Computed values

With rev-vdW-DF2, we obtain for atomic H adsorbed on Mo(110) precovered with 14.3 Si per nm² (1.12 nm² cell) (remark: this method missed its lab check on clean surfaces) a formation energy (against H2(g)) of -0.31 eV and a change in adsorption energy from the clean surface (positive if weaker) of 0.39 eV.
Calculations on CH2C(C)C(C)CH adsorbed on Ru(10-11) with optB88-vdW//rev-vdW-DF2 (remark: the same calculation in rev-vdW-DF2 missed its lab check) yield a formation energy (against CH4(g) and H2(g)) of 5.77 eV.
Calculations on N occupying the oxygen site in underdense a-InGaZnO4 (ρ = 5.53 g cm⁻³) (EF = E_CBM, chemical potentials from ½N2 and ½O2, O site with bonds of 1.82 Å to Zn, 1.90 Å to Ga, and 2.21 and 2.49 Å to In before substitution) with r2SCAN (remark: a learned potential made the glass; not checked against measurements, and a related check on crystals missed; a single hole may be bound too weakly; one site in one model) yield a formation energy (charge 0) of 4.61 eV.